Task: estimate the optB86b-vdW result for Al2SiSe (R-3m) (remark: doubtful: it includes the strain energy of another functional's geometry).
Answer: E_f -0.2 eV per atom

Task: estimate the r2SCAN result for CaPdGe (P21/c).
Answer: E_f -0.8 eV per atom

Q: What does PBEsol give for NaBiW2O8 (C2/m)?
A: The E_f is -2.1 eV per atom.

Q: What does AM05 give for Ba4Sn2As5 (P2/m) (remark: doubtful: it includes the strain energy of another functional's geometry)?
A: The E_f is -0.8 eV per atom.

Q: What does LDA give for ZnGa3 (Cmmm) (remark: doubtful: it includes the strain energy of another functional's geometry)?
A: The E_f is 0.1 eV per atom.

Task: estimate the PBEsol result for CoAgSn6 (R-3).
Answer: E_f 0.0 eV per atom

Q: What does LDA give for Mn3Al2B2 (Cmmm) (spins ferromagnetic) (remark: doubtful: it includes the strain energy of another functional's geometry)?
A: The E_f is -0.4 eV per atom.

Q: What does PBEsol give for TaO (I-4m2)?
A: The E_f is -1.5 eV per atom.

Q: What does HSE06 give for Ge2SnSi3C6 (P1)?
A: The E_f is 0.5 eV per atom.

Task: estimate the r2SCAN result for Cd5Be2STe6 (Cm).
Answer: E_f -0.5 eV per atom

Task: estimate the r2SCAN result for Na2LiCu3Si6 (R32).
Answer: E_f 0.2 eV per atom

Q: What does HSE06 give for ScTlS2 (R-3m)?
A: The E_f is -1.5 eV per atom.